Computed values

Q: What does r²SCAN give for Fe$_{50}$Co$_{40}$Nb$_{10}$ glass (remark: a learned potential made the glass)?
A: The mass density (ρ) is 8.270 g/cm^3, the average coordination number Z is 12.7, the mean bond length ⟨d⟩ is 2.602 Å and the per-atom formation energy is 0.0817 eV atom⁻¹.

Q: What does a learned potential give for amorphous Ge$_{40}$Si$_{6}$Sb$_{14}$Se$_{20.4}$S$_{19.6}$?
A: The mass density (ρ) is 4.286 g/cm^3, the number density of atoms is 36.78 atoms/nm³ and the MCN is 3.112.

Task: estimate the r²SCAN result for amorphous Co60Al20B11Cr9 (remark: a learned potential made the glass).
Answer: mass density (ρ) 6.999 g/cm^3, average coordination number Z 12.3, mean bond length ⟨d⟩ 2.502 Å and per-atom formation energy -0.0296 eV atom⁻¹

Q: What does r2SCAN+rVV10 give for amorphous 70ZnO·30HfO$_{2}$ (remark: a learned potential made the glass)?
A: The mass density (ρ) is 7.054 g/cm^3, the E is 105 GPa, the mean cationic coordination number ⟨CN⟩ is 4.81, the mean bond length ⟨d⟩ is 2.031 Å and the per-atom formation energy is -2.37 eV atom⁻¹.

Task: estimate the r2SCAN+rVV10 result for amorphous Al67Si25Hf8 oxide (remark: a learned potential made the glass).
Answer: mass density (ρ) 3.556 g/cm^3, E 123 GPa, mean cationic coordination number ⟨CN⟩ 4.59, mean bond length ⟨d⟩ 1.804 Å and per-atom formation energy -3.16 eV atom⁻¹

Q: What does r2SCAN+rVV10 give for amorphous Zr$_{0.57}$Mg$_{0.29}$La$_{0.14}$O$_{0.656}$N$_{0.656}$ (remark: a learned potential made the glass)?
A: The mass density (ρ) is 5.092 g/cm^3, the E is 120 GPa, the mean cationic coordination number ⟨CN⟩ is 5.32, the mean bond length ⟨d⟩ is 2.183 Å and the per-atom formation energy is -2.43 eV atom⁻¹.

Q: What does r2SCAN+rVV10 give for amorphous Sb38Ge5Te57 (remark: a learned potential made the glass)?
A: The mass density (ρ) is 5.814 g/cm^3, the E is 20.1 GPa, the average coordination number Z is 2.75, the mean bond length ⟨d⟩ is 2.876 Å and the per-atom formation energy is 0.0165 eV atom⁻¹.

Q: What does r2SCAN+rVV10 give for amorphous Hf$_{0.52}$La$_{0.25}$Si$_{0.23}$O$_{0.823}$N$_{0.701}$ (remark: a learned potential made the glass)?
A: The mass density (ρ) is 7.389 g/cm^3, the E is 120 GPa, the mean cationic coordination number ⟨CN⟩ is 5.64, the mean bond length ⟨d⟩ is 2.191 Å and the per-atom formation energy is -2.63 eV atom⁻¹.

Task: estimate the r2SCAN+rVV10 result for amorphous Si$_{0.75}$Ba$_{0.15}$Al$_{0.1}$O$_{1.4}$N$_{0.267}$ (remark: a learned potential made the glass).
Answer: mass density (ρ) 3.059 g/cm^3, E 84.9 GPa, mean cationic coordination number ⟨CN⟩ 4.59, mean bond length ⟨d⟩ 1.975 Å and per-atom formation energy -2.74 eV atom⁻¹

Q: What does r2SCAN+rVV10 give for amorphous Hf$_{0.62}$Zr$_{0.38}$O$_{0.858}$N$_{0.761}$ (remark: a learned potential made the glass)?
A: The mass density (ρ) is 8.343 g/cm^3, the E is 160 GPa, the mean cationic coordination number ⟨CN⟩ is 5.95, the mean bond length ⟨d⟩ is 2.146 Å and the per-atom formation energy is -2.72 eV atom⁻¹.

Task: estimate the r2SCAN+rVV10 result for amorphous Ge$_{23}$As$_{19}$Se$_{58}$ (remark: a learned potential made the glass).
Answer: mass density (ρ) 4.253 g/cm^3, E 17.2 GPa, average coordination number Z 2.65, mean bond length ⟨d⟩ 2.407 Å and per-atom formation energy -0.126 eV atom⁻¹

Task: estimate the r2SCAN+rVV10 result for amorphous Si79Al11B10 oxide (remark: a learned potential made the glass).
Answer: mass density (ρ) 2.256 g/cm^3, E 63.8 GPa, mean cationic coordination number ⟨CN⟩ 3.91, mean bond length ⟨d⟩ 1.613 Å and per-atom formation energy -2.93 eV atom⁻¹

Task: estimate the r2SCAN+rVV10 result for amorphous Zn50In40Sn10 oxide (remark: a learned potential made the glass).
Answer: mass density (ρ) 6.284 g/cm^3, E 98.7 GPa, mean cationic coordination number ⟨CN⟩ 4.92, mean bond length ⟨d⟩ 2.073 Å and per-atom formation energy -1.67 eV atom⁻¹

Q: What does r2SCAN+rVV10 give for amorphous 65.3Ta$_{2}$O$_{5}$·30.5ZrO$_{2}$·4.2Bi$_{2}$O$_{3}$ (remark: a learned potential made the glass)?
A: The mass density (ρ) is 7.496 g/cm^3, the E is 104 GPa, the mean cationic coordination number ⟨CN⟩ is 5.92, the mean bond length ⟨d⟩ is 2.022 Å and the per-atom formation energy is -3.07 eV atom⁻¹.

Q: What does r2SCAN+rVV10 give for amorphous As37Ge17Sb15Te31 (remark: a learned potential made the glass)?
A: The mass density (ρ) is 5.362 g/cm^3, the E is 25.8 GPa, the average coordination number Z is 2.90, the mean bond length ⟨d⟩ is 2.629 Å and the per-atom formation energy is 0.0775 eV atom⁻¹.

Task: estimate the r2SCAN+rVV10 result for amorphous Ge$_{34}$As$_{10}$Te$_{28}$Se$_{28}$ (remark: a learned potential made the glass).
Answer: mass density (ρ) 4.924 g/cm^3, E 22.3 GPa, average coordination number Z 2.78, mean bond length ⟨d⟩ 2.524 Å and per-atom formation energy -0.0431 eV atom⁻¹

Q: What does a learned potential give for amorphous 75SiO$_{2}$·25La$_{2}$O$_{3}$?
A: The mass density (ρ) is 4.040 g/cm^3, the number density of atoms is 67.29 atoms/nm³ and the mean cationic coordination number is 5.266.

Task: estimate the r2SCAN+rVV10 result for amorphous 48.1Bi$_{2}$O$_{3}$·51.9TiO$_{2}$ (remark: a learned potential made the glass).
Answer: mass density (ρ) 7.477 g/cm^3, E 67.2 GPa, mean cationic coordination number ⟨CN⟩ 5.57, mean bond length ⟨d⟩ 2.192 Å and per-atom formation energy -2.12 eV atom⁻¹

Task: estimate the r²SCAN result for Fe$_{66}$Co$_{23}$P$_{11}$ glass (remark: a learned potential made the glass).
Answer: mass density (ρ) 7.601 g/cm^3, average coordination number Z 12.6, mean bond length ⟨d⟩ 2.569 Å and per-atom formation energy -0.0401 eV atom⁻¹

Task: estimate the r2SCAN+rVV10 result for amorphous 32.5Al$_{2}$O$_{3}$·30.1Ta$_{2}$O$_{5}$·29.3ZrO$_{2}$·8.1SiO$_{2}$ (remark: a learned potential made the glass).
Answer: mass density (ρ) 5.668 g/cm^3, E 115 GPa, mean cationic coordination number ⟨CN⟩ 5.33, mean bond length ⟨d⟩ 1.938 Å and per-atom formation energy -3.19 eV atom⁻¹

Q: What does r2SCAN+rVV10 give for amorphous 30.8B$_{2}$O$_{3}$·23.1Na$_{2}$O·46.2SiO$_{2}$ (remark: a learned potential made the glass)?
A: The mass density (ρ) is 2.230 g/cm^3, the E is 41.8 GPa, the mean cationic coordination number ⟨CN⟩ is 4.03, the mean bond length ⟨d⟩ is 1.858 Å and the per-atom formation energy is -2.62 eV atom⁻¹.

Q: What does a learned potential give for amorphous Si$_{19}$Se$_{81}$?
A: The mass density (ρ) is 3.514 g/cm^3, the number density of atoms is 30.53 atoms/nm³ and the MCN is 2.381.

Task: estimate the r2SCAN+rVV10 result for amorphous Si$_{39}$Te$_{61}$ (remark: a learned potential made the glass).
Answer: mass density (ρ) 4.296 g/cm^3, E 21.6 GPa, average coordination number Z 2.79, mean bond length ⟨d⟩ 2.519 Å and per-atom formation energy 0.0265 eV atom⁻¹

Task: estimate the r2SCAN+rVV10 result for amorphous Ge$_{50}$Sb$_{14}$S$_{36}$ (remark: a learned potential made the glass).
Answer: mass density (ρ) 4.370 g/cm^3, E 43.9 GPa, average coordination number Z 3.16, mean bond length ⟨d⟩ 2.456 Å and per-atom formation energy -0.0675 eV atom⁻¹

Task: estimate the a learned potential result for amorphous Si$_{18}$Te$_{28.7}$Se$_{53.3}$.
Answer: mass density (ρ) 4.115 g/cm^3, number density of atoms 29.58 atoms/nm³ and MCN 2.399

Q: What does r2SCAN+rVV10 give for amorphous 52ZrO$_{2}$·48MgO (remark: a learned potential made the glass)?
A: The mass density (ρ) is 4.611 g/cm^3, the E is 136 GPa, the mean cationic coordination number ⟨CN⟩ is 5.68, the mean bond length ⟨d⟩ is 2.087 Å and the per-atom formation energy is -3.37 eV atom⁻¹.

Q: What does r2SCAN+rVV10 give for amorphous (SnO$_{2}$)$_{0.62}$(ZnO)$_{0.38}$ (remark: a learned potential made the glass)?
A: The mass density (ρ) is 6.298 g/cm^3, the E is 109 GPa, the mean cationic coordination number ⟨CN⟩ is 5.36, the mean bond length ⟨d⟩ is 2.048 Å and the per-atom formation energy is -1.70 eV atom⁻¹.

Task: estimate the r2SCAN+rVV10 result for amorphous Ge$_{44}$As$_{24}$Se$_{32}$ (remark: a learned potential made the glass).
Answer: mass density (ρ) 4.851 g/cm^3, E 38.5 GPa, average coordination number Z 3.14, mean bond length ⟨d⟩ 2.463 Å and per-atom formation energy -0.0348 eV atom⁻¹

Task: estimate the r2SCAN+rVV10 result for amorphous 73.9Ta$_{2}$O$_{5}$·17.4GeO$_{2}$·8.7SiO$_{2}$ (remark: a learned potential made the glass).
Answer: mass density (ρ) 6.921 g/cm^3, E 85.1 GPa, mean cationic coordination number ⟨CN⟩ 5.42, mean bond length ⟨d⟩ 1.925 Å and per-atom formation energy -2.89 eV atom⁻¹

Task: estimate the r²SCAN result for Co$_{90}$Hf$_{10}$ glass (remark: a learned potential made the glass).
Answer: mass density (ρ) 9.916 g/cm^3, mean bond length ⟨d⟩ 2.564 Å and per-atom formation energy 0.0129 eV atom⁻¹

Q: What does r2SCAN+rVV10 give for amorphous (In$_{2}$O$_{3}$)$_{0.7}$(Al$_{2}$O$_{3}$)$_{0.16}$(Ga$_{2}$O$_{3}$)$_{0.14}$ (remark: a learned potential made the glass)?
A: The mass density (ρ) is 6.165 g/cm^3, the E is 109 GPa, the mean cationic coordination number ⟨CN⟩ is 5.35, the mean bond length ⟨d⟩ is 2.082 Å and the per-atom formation energy is -2.03 eV atom⁻¹.

Task: estimate the r2SCAN+rVV10 result for amorphous 50.4Nb$_{2}$O$_{5}$·34.6SiO$_{2}$·15GeO$_{2}$ (remark: a learned potential made the glass).
Answer: mass density (ρ) 3.609 g/cm^3, E 63.0 GPa, mean cationic coordination number ⟨CN⟩ 4.98, mean bond length ⟨d⟩ 1.867 Å and per-atom formation energy -2.75 eV atom⁻¹